DFT results

With r2SCAN, we obtain for Gd on In's site in ZnInGaO4 in R3m (ordered model, neutral) an on-site force constant of Gd along the softest direction of 9.1 eV/Å², an intermediate principal on-site spring constant k_mid of gadolinium of 18.1 eV/Å² and an on-site force constant of Gd along the stiffest direction of 18.1 eV/Å².